Simulation summary

PtNi5Al6 (Pmmm), neutral Ni vacancy (site 3 of 3), 24-atom cell by r²SCAN → mean outward shift of the defect site's first shell of neighbours -0.053 Å, largest shift of a host atom 0.078 Å
tetragonal FeTi2V (P4/mmm), (110)-oriented surface, film thickness 8.3 Å by HSE06 → density of states within about 0.2 eV of the Fermi level 0.657 states/eV per atom
orthorhombic GeHfO8Si2 (Cmm2) by GGA-PBEsol → lowest optical phonon at the zone centre (negative if imaginary) 50.03 cm⁻¹
KIO3 (R3), neutral O vacancy (site 3 of 4), 40-atom cell, from the pure elements by GGA-PBEsol → formation energy 1.75 eV
monoclinic Ag2Au9Sr3 (C2/m) by GGA-PBEsol → density of states within about 0.4 eV of the Fermi level 0.295 states/eV per atom
CaYIr2Ga (Imm2), (100) surface, 10.1 Å film by r2SCAN+D3(BJ) → surface energy 1.62 J/m2
wolframite-type GaTaO4 (P2/c), (001) surface, 12.4 Å film by optB86b-vdW → electron affinity 4.04 eV
orthorhombic O6Pd3Zn (Cmmm), substitutional indium impurity at the zinc site, 1-in-4 replacement by r²SCAN → calculated widest gap near the Fermi level 0.284 eV, calculated gap between filled and empty levels 0.000 eV
monoclinic NbS6V2 (Cm) by HSE06+D3(BJ) (remark: doubtful: the reference from which the result counts may be unsound) → energy of mixing from NbS2 and VS2 in the R3m structure -7.975 meV/atom
tetragonal CdGaGeInN4 (I-4) by rSCAN → calculated band gap 0.97 eV
monoclinic Ge3Pb4Sn (Cm) by SevenNet-l3i5 (machine-learned potential) (remark: doubtful: it relaxed to a cell whose proportions differ from the given one's by over 8%) → shear modulus (Hill average) 3.24 GPa, Young's modulus (Hill average) 9.45 GPa, highest zone-centre vibration of the computed cell 207.8 cm⁻¹, energy of mixing from Ge3Sn5 and Ge3Pb5 in the Fmm2 structure 18.98 meV/atom, Poisson's ratio (Hill average) 0.458, longitudinal speed of sound in a polycrystal 2.450 km/s
tetragonal InScSr (P4/nmm), (100)-oriented surface, film thickness 7.4 Å by HSE06 (remark: doubtful: it includes the strain energy of another functional's geometry) → surface energy 0.95 J/m2
cubic BiO6SnSr2 (Fm-3m) by AM05 → density of states within about 0.4 eV of the Fermi level 0.105 states/eV per atom
monoclinic GaIn2N4Sc (C2/m), (010)-oriented surface, film thickness 6.4 Å by HSE06 → calculated band gap 1.01 eV
orthorhombic SSn2Te3 (Fmm2) by HSE06+D3(BJ) → volume 32.0 Å³/atom
hexagonal CSnY2 (P6_3/mmc), (10-10)-oriented surface, film thickness 9.3 Å by WC → calculated band gap 0.00 eV
monoclinic ClCuSeTe (P2_1/c), 2D sheet, thickness of 2 layers by HSE06+D3 → cleavage energy 0.30 J/m2
hexagonal Bi2Sc6Zn (P-62m), (10-10)-oriented surface, film thickness 6.7 Å by HSE06 → density of states within about 0.2 eV of the Fermi level 0.543 states/eV per atom
rhombohedral La2Y3 (R-3m), (11-20)-oriented surface, film thickness 7.2 Å by r²SCAN → mean distance to the nearest neighbour 3.489 Å, distance between the film's outermost nuclei 5.386 Å, shortest distance between two atoms 3.435 Å
tetragonal AuIn2Pd (P4/mmm), (110)-oriented surface, film thickness 9.4 Å by LDA → density of states within about 0.2 eV of the Fermi level 0.393 states/eV per atom
orthorhombic Cr2MnTa3 (Cmmm) by LDA (remark: doubtful: it includes the strain energy of another functional's geometry) → energy of mixing from Cr5Mn and Ta5Mn in the Cmmm structure -103.0 meV/atom
HfZnGa2 (P4/mmm) by GGA-PBEsol → volume 16.1 Å³/atom
Ir3Ni (Pmmm), neutral Ni vacancy, 32-atom cell by r²SCAN → mean outward shift of the defect site's first shell of neighbours -0.020 Å, largest shift of a host atom 0.021 Å
orthorhombic N6WZr3 (Cmc2_1), neutral zirconium vacancy defect (site 2 of 2), 40-atom cell, chemical potentials of the pure elements by r²SCAN → formation energy 8.33 eV
orthorhombic AuGaZr (Pnma), (110)-oriented surface, film thickness 5.2 Å by r²SCAN → density of states within about 0.2 eV of the Fermi level 0.526 states/eV per atom
monoclinic Mg2N2Zn (C2/m) by rev-vdW-DF2 (remark: doubtful: it includes the strain energy of another functional's geometry) → formation energy -0.52 eV/atom
tetragonal AcIO2Sr (I4mm), substitutional sulfur impurity at the iodine site, 1-in-5 replacement by GGA-PBEsol → substitution energy 2.62 eV
trigonal F6Na2Te (P312) by GGA-PBEsol → hole mass (harmonic mean over directions) 3.148 m_e, shear modulus (Hill average) 12.79 GPa, Young's modulus (Hill average) 33.06 GPa, elastic constant C11 53.51 GPa, elastic constant C12 26.38 GPa, elastic constant C13 17.31 GPa
tetragonal Ba2MgPd4Sb3 (P-4m2) by GGA-PBEsol → density of states within about 0.4 eV of the Fermi level 0.447 states/eV per atom
monoclinic AlGaSTe2 (Cc) by B3LYP → calculated band gap 3.09 eV
orthorhombic Mg2O3Sr (Immm), (100)-oriented surface, film thickness 10.0 Å by r2SCAN+D3(BJ)-ATM → ionization energy 4.66 eV
Y6Zn5Al (Cmmm) by GGA-PBEsol → density of states within about 0.4 eV of the Fermi level 0.842 states/eV per atom, shear modulus (Hill average) 37.14 GPa, Young's modulus (Hill average) 93.99 GPa, Poisson's ratio (Hill average) 0.266, longitudinal speed of sound in a polycrystal 4.567 km/s, transverse speed of sound in a polycrystal 2.580 km/s